Simulation summary

Calculations on a Ga atom (bonded to 5 O; 3.77 Å from the defect) at interstitial H (charge -1; as H on metal; nearest metals Zn at 1.7 Å, Zn at 1.8 Å, Ga at 3.1 Å, Zn at 3.1 Å and Ga at 3.2 Å) in amorphous In-Ga-Zn oxide (In:Ga:Zn = 3:2:1) with HSE06 on r²SCAN geometries (remark: such values missed their lab check; a learned potential made the glass; usually not the lowest form at this charge) yield a C_Q (e²qQ/h) of ⁷¹Ga of 9.8 MHz.

Calculations on a Ga atom (bonded to 4 O; to 5 O without the defect; 2.42 Å from the defect) at an O vacancy (charge +2; the missing O was bonded to 3 Ga; nearest metals Ga at 1.8 Å, Ga at 2.4 Å, Ga at 2.6 Å, Ga at 2.9 Å and Ga at 3.3 Å) in amorphous gallium-zinc oxide (5:1 Ga:Zn) with DFT (r2SCAN) (remark: such values missed their lab check; a learned potential made the glass; includes a lasting rearrangement of the glass) yield a C_Q (e²qQ/h) of ⁷¹Ga of -23.1 MHz and an asymmetry parameter η of the electric field gradient tensor of 0.86.

Calculations on a Ga atom (bonded to 5 O; 3.52 Å from the defect) at interstitial H (charge -1; as H on metal; nearest metals Ga at 1.7 Å, In at 1.9 Å, Ga at 3.1 Å, Ga at 3.2 Å and In at 3.2 Å) in amorphous indium-gallium oxide (1:2 In:Ga) with LAK on r²SCAN geometries (remark: such values missed their lab check; a learned potential made the glass; usually not the lowest form at this charge; includes a lasting rearrangement of the glass) yield a C_Q (e²qQ/h) of ⁷¹Ga of -15.8 MHz.

Calculations on a Ga atom (bonded to 4 O; 3.69 Å from the defect) at an O vacancy with two H 3.9 and 4.1 Å away (charge 0; as two H on metals; the missing O was bonded to 3 Ga; the metals nearest to the vacant site are Ga at 2.1 Å, Ga at 2.1 Å, Ga at 2.8 Å, Ga at 2.9 Å and Ga at 2.9 Å) in amorphous In-Ga oxide (In:Ga = 1:5) with HSE06 on r²SCAN geometries (remark: such values missed their lab check; a learned potential made the glass; includes a lasting rearrangement of the glass) yield a C_Q (e²qQ/h) of ⁷¹Ga of 11.9 MHz.

With DFT (r2SCAN), we obtain for a Ga atom (bonded to 4 O; 3.68 Å from the defect) at an O vacancy holding one H (charge -1; as H on metal; the missing O was bonded to 3 In and 1 Ga; nearest metals In at 2.1 Å, In at 2.2 Å, Ga at 2.5 Å, In at 2.7 Å and In at 3.6 Å) in amorphous In-Ga oxide (In:Ga = 3:1) (remark: such values missed their lab check; a learned potential made the glass; it may ionize in a larger cell; metals trap two of the electrons, and in HSE06 such forms are almost never as stable as charge +1) a C_Q (e²qQ/h) of ⁷¹Ga of 17.5 MHz and an asymmetry parameter η of the electric field gradient tensor of 0.16.

Calculations on a Ga atom (bonded to 4 O; 3.95 Å from the defect) at interstitial H (charge -1; as a hydroxyl; nearest metals Zn at 2.3 Å, Ga at 2.3 Å, In at 2.5 Å, Ga at 2.8 Å and Ga at 3.0 Å) in a-InGaZnO (In:Ga:Zn = 1:4:1) with HSE06 on r²SCAN geometries (remark: such values missed their lab check; a learned potential made the glass; metals trap two of the electrons, and in HSE06 such forms are almost never as stable as charge +1; the sign means little, as η is near 1) yield a C_Q (e²qQ/h) of ⁷¹Ga of -9.8 MHz.

Calculations on a Ga atom (bonded to 5 O; 3.51 Å from the defect) at an O vacancy (charge +2; the missing O was bonded to 1 In, 1 Ga and 1 Zn; nearest metals Zn at 1.7 Å, Ga at 1.9 Å, In at 2.3 Å, Ga at 3.5 Å and Ga at 3.8 Å) in a-InGaZnO (In:Ga:Zn = 2:3:1) with DFT (r2SCAN) (remark: such values missed their lab check; a learned potential made the glass) yield a C_Q (e²qQ/h) of ⁷¹Ga of 12.4 MHz and an asymmetry parameter η of the electric field gradient tensor of 0.82.

Calculations on a Ga atom (bonded to 6 O; 3.55 Å from the defect) at an O vacancy (charge +2; the missing O was bonded to 2 In and 1 Ga; nearest metals In at 2.2 Å, In at 2.2 Å, Ga at 2.9 Å, In at 3.1 Å and Ga at 3.2 Å) in amorphous In-Ga oxide (In:Ga = 2:1) with HSE06 on r²SCAN geometries (remark: such values missed their lab check; a learned potential made the glass) yield a C_Q (e²qQ/h) of ⁷¹Ga of 19.0 MHz.